Computed values

Crystal, Space group, System, Method, Remark, Formation energy with Fermi level in mid gap [eV]
rutile GeO2, P42/mnm, "Ga on Ge's site, in the growth that favours it most", r²SCAN with HSE06 band edges, further charges may be stable, 0.69
CuInSiS4, I-4, "Tm on In's site, in the growth that favours it most", r²SCAN with HSE06 band edges, -, 0.95